Computed values

Q: What does scalar-relativistic Hartree-Fock give for a neutral Mg atom interacting with a neutral Ca atom in vacuum (most stable electronic state found within the spin-unrestricted approach) (remark: unlike r2SCAN's)?
A: The net number of unpaired spins (2 Å apart) is 0.00, the net number of unpaired spins (2.4 Å apart) is 0.00, the net number of unpaired spins (2.6 Å apart) is 0.00 and the net number of unpaired spins (2.8 Å apart) is 0.00.

Task: estimate the scalar-relativistic r²SCAN result for a neutral H atom interacting with a neutral Se atom in vacuum (most stable electronic state found within the spin-unrestricted approach).
Answer: net number of unpaired spins (0.6 Å apart) 1, net number of unpaired spins (0.7 Å apart) 1, net number of unpaired spins (0.8 Å apart) 1, net number of unpaired spins (0.9 Å apart) 1, net number of unpaired spins (1 Å apart) 1 and net number of unpaired spins (1.1 Å apart) 1